Simulation summary

We ran rev-vdW-DF2 on the band of the Mo-Cl stretch of Cl bonded to Mo (mixed with the wag of NH2 bonded to Si; 2 modes per cell) at the reacting site after the step N-H* + MoO2Cl2 → N-MoO2Cl* + HCl on Si(100)-(2×1), with one NH2 and one H on each dimer, and every NH2 on the same side of the row (1.2 nm² cell) (remark: the product may have lower forms) and found that its intensity-weighted mean harmonic frequency is 406 1/cm.